First-principles data

With r²SCAN shifted to the HSE06 gap, we obtain for K2SrCr2O8 in No. 166 a refractive index at 589 nm (E ⊥ c) of 2.01 and a refractive index n in the crystallographic c direction at λ = 589 nm of 2.00. With r²SCAN+rVV10 shifted to the HSE06 gap, we obtain for La3AsTe6 in No. 36 a refractive index along the a axis at 589 nm of 3.88, a refractive index along the b axis at 589 nm of 3.04 and a refractive index n in the crystallographic c direction at λ = 589 nm of 4.54. Calculations on Ba2BiAlS5 in Pnma with r²SCAN shifted to the HSE06 gap + SOC yield a refractive index along the a axis at 589 nm of 2.50, a refractive index along the b axis at 589 nm of 2.60 and a refractive index n in the crystallographic c direction at λ = 589 nm of 2.56. Calculations on Ba2CuTeO6 in No. 139 with r²SCAN shifted to the HSE06 gap yield a refractive index at 589 nm (E ⊥ c) of 2.24 and a refractive index n in the crystallographic c direction at λ = 589 nm of 2.07. Calculations on Na3Ac2BiS6 in No. 12 with r²SCAN shifted to the HSE06 gap + SOC yield a refractive index along c* at a wavelength of 589 nm of 2.51, a refractive index along the a axis at 589 nm of 2.68 and a refractive index along the b axis at 589 nm of 2.68. Calculations on Tl2HgSnTe4 in No. 121 with r²SCAN+rVV10 shifted to the HSE06 gap yield a refractive index at 589 nm (E ⊥ c) of 3.82 and a refractive index n in the crystallographic c direction at λ = 589 nm of 4.72. Calculations on Na3Tl3MgCl8 in No. 166 with r²SCAN+rVV10 shifted to the HSE06 gap yield a refractive index at 589 nm (E ⊥ c) of 1.83 and a refractive index n in the crystallographic c direction at λ = 589 nm of 1.91. Calculations on α-Zr2O(PO4)2 in C2/m with r²SCAN shifted to the HSE06 gap yield a n(589 nm) at 61° from the a axis of 1.77, a n(589 nm) at 19° from c of 1.78 and a refractive index along the b axis at 589 nm of 1.79. With r²SCAN+rVV10 shifted to the HSE06 gap, we obtain for Cs2PaOBr5 in I4mm a refractive index at 589 nm (E ⊥ c) of 1.82 and a refractive index n in the crystallographic c direction at λ = 589 nm of 1.81. With r²SCAN+rVV10 shifted to the HSE06 gap, we obtain for Rb2ReI2Br4 in No. 87 a refractive index at 589 nm (E ⊥ c) of 2.13 and a refractive index n in the crystallographic c direction at λ = 589 nm of 2.30. With r²SCAN+U shifted to the HSE06 gap, we obtain for SrVO3 in No. 2 a principal refractive index at 589 nm (39° from b) of 1.88, a n(589 nm) at 20° from the a axis of 1.98 and a n(589 nm) at 20° from c of 2.06. Calculations on Li5GeP3 in No. 14 with r²SCAN shifted to the HSE06 gap yield a n(589 nm) at 4° from the a axis of 3.34, a refractive index along the b axis at 589 nm of 3.36 and a principal refractive index at 589 nm (axis nearly normal to the ab plane) of 3.47. Calculations on Y2MgS4 in No. 36 with r²SCAN shifted to the HSE06 gap yield a refractive index along the a axis at 589 nm of 2.59, a refractive index along the b axis at 589 nm of 2.53 and a refractive index n in the crystallographic c direction at λ = 589 nm of 2.51. With r²SCAN shifted to the HSE06 gap + SOC, we obtain for Fr4PoS in No. 123 a refractive index at 589 nm (E ⊥ c) of 2.28 and a refractive index n in the crystallographic c direction at λ = 589 nm of 2.39. Calculations on MgIn2Se4 in No. 111 with r²SCAN+rVV10 shifted to the HSE06 gap yield a refractive index at 589 nm (E ⊥ c) of 2.77 and a refractive index n in the crystallographic c direction at λ = 589 nm of 2.74. With r²SCAN shifted to the HSE06 gap, we obtain for Pb3ZrTi2O9 in No. 25 a refractive index along the a axis at 589 nm of 2.40, a refractive index along the b axis at 589 nm of 2.42 and a refractive index n in the crystallographic c direction at λ = 589 nm of 2.41. With r²SCAN+rVV10 shifted to the HSE06 gap, we obtain for PuH2Br6 in No. 15 a n(589 nm) at 48° from c of 2.13, a n(589 nm) at 41° from the a axis of 2.23 and a refractive index along the b axis at 589 nm of 2.40. With r²SCAN+rVV10 shifted to the HSE06 gap, we obtain for C8H11NO3S2 in No. 2 a principal refractive index at 589 nm (35° from b) of 1.63, a n(589 nm) at 52° from c of 1.82 and a n(589 nm) at 7° from the a axis of 2.05. With r²SCAN shifted to the HSE06 gap, we obtain for La2Ti3O9 in No. 2 a principal refractive index at 589 nm (18° from b) of 2.10, a n(589 nm) at 44° from c of 2.17 and a n(589 nm) at 28° from the a axis of 2.20. Calculations on C20H14CuN10O14S4 in No. 2 with r²SCAN+rVV10 shifted to the HSE06 gap yield a n(589 nm) at 52° from the a axis of 1.76, a principal refractive index at 589 nm (13° from b) of 2.07 and a n(589 nm) at 41° from c of 2.11. Calculations on Na2BiScO4 in No. 10 with r²SCAN shifted to the HSE06 gap + SOC yield a refractive index along c* at a wavelength of 589 nm of 2.12, a refractive index along the b axis at 589 nm of 2.28 and a refractive index along the a axis at 589 nm of 2.37. With r²SCAN+rVV10 shifted to the HSE06 gap, we obtain for ZnHPO4·H2O in No. 2 a n(589 nm) at 54° from the a axis of 1.60, a n(589 nm) at 48° from the a axis of 1.61 and a principal refractive index at 589 nm (38° from b) of 1.61. Calculations on Ce2N2Te in No. 139 with r²SCAN shifted to the HSE06 gap yield a refractive index at 589 nm (E ⊥ c) of 3.96 and a refractive index n in the crystallographic c direction at λ = 589 nm of 4.11. With r²SCAN shifted to the HSE06 gap, we obtain for Sr2RhRuO8 in No. 1 a n(589 nm) at 38° from the a axis of 2.22, a principal refractive index at 589 nm (22° from b) of 3.37 and a n(589 nm) at 34° from c of 3.43.